Calculated properties

formula; space group; system; functional; remark; C–Cu nearest-neighbour bond length for charge 0 [angstrom]; off-center displacement of C (charge state 0) [angstrom]
Cu2O; Pn-3m; C on O's site; r2SCAN meta-GGA; this charge state isn't settled; 1.80; 0.26